Formula & Space group & Method & Result \\
\hline
C$_{5}$H$_{5}$NICl & P$\bar{1}$, #2 & r2SCAN+rVV10 & mean Bader charge (C) 0.23 e; mean Bader charge (H) 0.22 e; mean Bader charge (N) -1.35 e; mean Bader charge (I) -0.70 e; mean Bader charge (Cl) -0.20 e \\
ZnInGaSe$_{3}$S & P1, #1 & r2SCAN+rVV10 & mean Bader charge (Zn) 0.84 e; mean Bader charge (In) 1.19 e; mean Bader charge (Ga) 1.13 e; mean Bader charge (Se) -0.75 e; mean Bader charge (S) -0.91 e \\
Ba$_{2}$Zn$_{3}$Ge & Fmmm, #69 & r2SCAN meta-GGA & mean Bader charge (Ba) 1.20 e; mean Bader charge (Zn) -0.41 e; mean Bader charge (Ge) -1.16 e \\
beta-BaZn$_{2}$P$_{2}$ & - & r2SCAN meta-GGA & mean Bader charge (Ba) 1.40 e; mean Bader charge (Zn) 0.61 e; mean Bader charge (P) -1.31 e \\
Mg$_{6}$Ni$_{16}$As$_{7}$ & Fm$\bar{3}$m, #225 & r2SCAN meta-GGA & mean Bader charge (Mg) 1.59 e; mean Bader charge (Ni) -0.33 e; mean Bader charge (As) -0.60 e \\
RbO2H2F & P-421m & r2SCAN meta-GGA & mean Bader charge (Rb) 0.91 e; mean Bader charge (O) -0.68 e; mean Bader charge (H) 0.65 e; mean Bader charge (F) -0.83 e \\
Ni3Sn-type ZrNi$_{3}$ & - & r2SCAN meta-GGA & mean Bader charge (Zr) 1.61 e; mean Bader charge (Ni) -0.54 e \\
KAgZrTeSeS & P2$_{1}$/m, #11 & r2SCAN+rVV10 & mean Bader charge (K) 0.82 e; mean Bader charge (Ag) 0.13 e; mean Bader charge (Zr) 2.02 e; mean Bader charge (Te) -0.83 e; mean Bader charge (Se) -0.91 e; mean Bader charge (S) -1.22 e \\